Hf2VS2Se4 (P-3m1), -0.8% uniaxial strain along [0001]
functional: DFT (PBEsol)
electronic density of states near the Fermi level (within about 0.2 eV): 0.241 states/eV per atom
near-E_F spin polarization: 75.36 %
maximum atom-resolved spin moment: 1.514 μ_B

Y₂ScInN₄ (Cmmm)
functional: DFT (PBEsol)
calculated energy gap: 0.75 eV

C6H3I3 (P212121)
functional: HSE06+D3
remark: without LO-TO splitting
highest optical phonon frequency at Γ: 3209 cm-1

Co₄PdCu (P6̄)
functional: DFT (PBEsol)
atomic volume: 11.3 Å³ per atom

Ag2CuAl2 (I4/mmm)
functional: HSE06 hybrid DFT
remark: without LO-TO splitting
highest optical phonon frequency at Γ: 281 cm-1

MgNi₂ (Pnma)
functional: HSE12s
calculated energy gap: 0.00 eV

C12H32N2Se9 (C2)
functional: HSE06+D3(BJ)
conduction-band effective mass: 3.84 mₑ

Rb2Cd2PBi (P4mm)
functional: r2SCAN meta-GGA
remark: doubtful: the gap is so narrow that the bands may be inverted
conduction-band effective mass: 0.17 mₑ